DFT results

* HfPt7 (space group #139): r2SCAN field gradient Vzz (Hf) -4.26 ×10²¹ V/m², field gradient's asymmetry (Hf) 0.00, quadrupole coupling size (Hf) 347 MHz, highest NQR line (Hf) 74.4 MHz
* Tl2InPaTe4 (space group #10): r²SCAN+rVV10 field gradient Vzz (In) 4.64 ×10²¹ V/m², field gradient's asymmetry (In) 0.07, quadrupole coupling size (In) 86.7 MHz, highest NQR line (In) 14.4 MHz